Simulation summary

optB86b-vdW run on bilayer of GaSe-type GaInSe2 (Se-Ga-In-Se from the bottom) on GaSe-type GaInSe2 (Se-In-Ga-Se from the bottom) sliding from AbbA BccB to AbbA CaaC stacking, stacking notation starts at the bottom, capitals mark anions (remark: the same calculation in r2SCAN+rVV10 missed its lab check; sensitive to the choice of valence shells) finished: width of a shear stacking boundary according to the Frenkel-Kontorova model = 3.58 nm
rev-vdW-DF2 run on two MoSSe layers sliding from AbA BcB to AbA CaC stacking, the top one Se-Mo-S and the bottom one S-Mo-Se from below, 4 GPa pressure applied perpendicular to the layers, first letter is the lowest site, anion sites in capitals (remark: the same calculation in r2SCAN+rVV10 missed its lab check; sensitive to the choice of valence shells) finished: width of a shear stacking boundary according to the Frenkel-Kontorova model = 2.46 nm
optB86b-vdW run on parallel GaS bilayer along the AbbA BccB → AbbA CaaC sliding path, biaxial strain of +4%, stacking sequence read from the bottom up, capital letters denote anions (remark: the same calculation in r2SCAN+rVV10 missed its lab check) finished: width of a shear stacking boundary according to the Frenkel-Kontorova model = 3.71 nm
r²SCAN+rVV10 run on parallel bilayer of GaSe-type AlTe sliding from AbbA BccB to AbbA CaaC stacking, stacking notation starts at the bottom, capitals mark anions (remark: this method missed its lab check) finished: width of a shear stacking boundary according to the Frenkel-Kontorova model = 4.44 nm